DFT results

- InGaZnO4 in the amorphous state, O atom (bonded to 1 In and 2 Ga; 2.52 Å from the defect) at an O vacancy holding one H (charge -1; as H on metal; the missing O was bonded to 3 In and 1 Ga; nearest metals Ga at 2.0 Å, Ga at 2.2 Å, In at 2.3 Å, In at 2.3 Å and In at 2.9 Å): r2SCAN meta-GGA (remark: not checked against measurements; a learned potential made the glass; metals trap two of the electrons, and in HSE06 such forms are almost never as stable as charge +1; includes a lasting rearrangement of the glass; without the cell's charged background, about 0.2 eV higher per unit of positive charge; with the core hole its sign may differ) initial-state O 1s binding-energy shift (relative to its element's mean in the defect-free film) 0.01 eV, initial-state O 1s binding-energy shift (relative to the same atom without the defect) 0.00 eV